{"formula": "threefold-coordinated Si atom with one dangling bond and three O neighbours, near the interface between SiO2 and Si0.75Ge0.25(110) strained to the Si lattice", "case": "4.3 Å into the amorphous SiO2 from interface 2, total charge 0, reaction: Si• + HCl → Si-Cl + H", "xc": "LC-ωPBE", "remark": "one path at one site in one model; an end point may not be fully relaxed; a higher saddle may be missing; not checked against measurements", "ETS relative to neutral DB + HCl(g) [eV]": 1.95}